Calculated properties

Q: What does PBEsol ΔSCF on r²SCAN+rVV10 geometries give for a surface Zn atom (bonded to 3 O, and to N of the adsorbate; 1.4 Å below the adsorbate-free surface's top heavy atom; one of 2 alike) beside intact adsorbed N2H4 on hydroxylated wurtzite ZnO(0001), with 5.6 bridging OH per nm² (coverage 0.92 per nm²) (remark: the slab has an unscreened polarization field; the slab's own field lowers the top's lines by roughly 0.2 eV against the substrate's; its calibration, in a metal, may not carry over; a bond of the surface opens)?
A: The EB(Zn 2p3/2) (adsorbate-free surface E_vac = 0, calibrated to one experimental line) is 1024.45 eV.

Q: What does PBEsol ΔSCF on r²SCAN+rVV10 geometries give for a Zn atom (in CH3Zn; bonded to C, and to 3 Co of the surface) of reacted ZnMe2 (split into CH3Zn (on Co) and CH3 (on Co)) on Co(0001) (clean surface) (adsorbed at a surface density of 1.19 × 10¹⁴ per cm²) (remark: its lab check passed, but had no case like this; its calibration, in a metal, may not carry over; other products may be lower)?
A: The EB(Zn 2p3/2) (EF = 0, calibrated to one experimental line) is 1021.09 eV.

Q: What does HSE06 ΔSCF on r²SCAN+rVV10 geometries give for a surface Zn atom (bonded to 4 O; 2.6 Å below the adsorbate-free surface's top heavy atom) beside reacted Zr(NEtMe)4 (turned into C12H33N4Zr (with H from the slab, on Ga and O)) on amorphous InGaZnO4 with 6.9 OH groups/nm² (adsorbed at a surface density of 0.43 × 10¹⁴ per cm²) (remark: its lab check passed, but had no case like this; one small patch, and a learned potential made the glass; the surface is metastable, as it has a lower form; its calibration, in a metal, may not carry over; other products may be lower)?
A: The EB(Zn 2p3/2) (adsorbate-free surface E_vac = 0, calibrated to one experimental line) is 1026.24 eV.

Task: estimate the PBEsol ΔSCF on r²SCAN+rVV10 geometries result for a Zn atom (in CH3Zn; bonded to C, and to 3 Ru of the surface) of reacted ZnMe2 (split into CH3Zn (on Ru) and CH3 (on Ru)) on Ru(0001), with a quarter layer of O in hcp hollows (2×2) (coverage 0.99 per nm²) (remark: its lab check passed, but had no case like this; its calibration, in a metal, may not carry over; other products may be lower).
Answer: EB(Zn 2p3/2) (EF = 0, calibrated to one experimental line) 1021.05 eV

Task: estimate the r²SCAN ΔSCF on r²SCAN+rVV10 geometries result for a surface Zn atom (bonded to 3 S, and to O of the adsorbate; 0.3 Å below the adsorbate-free surface's top heavy atom) beside intact adsorbed EtOH on bare zinc-blende ZnS(110) (adsorbed at a surface density of 0.82 × 10¹⁴ per cm²) (remark: its lab check passed, but had no case like this; its calibration, in a metal, may not carry over).
Answer: EB(Zn 2p3/2) (adsorbate-free surface E_vac = 0, calibrated to one experimental line) 1027.12 eV

Q: What does PBEsol ΔSCF on r²SCAN+rVV10 geometries give for a Zn atom (in C2H5Zn; bonded to C, and to 2 O of the surface) of reacted ZnEt2 (split into C2H6OZn (with OH from the slab, on O) and C2H5 (on Ge)) on Ge(100)-(2×1):H,OH with one of each on every dimer and all OH along the same edge of the row (adsorbed at a surface density of 0.78 × 10¹⁴ per cm²) (remark: its lab check passed, but had no case like this; its calibration, in a metal, may not carry over; other products may be lower)?
A: The EB(Zn 2p3/2) (adsorbate-free surface E_vac = 0, calibrated to one experimental line) is 1026.39 eV.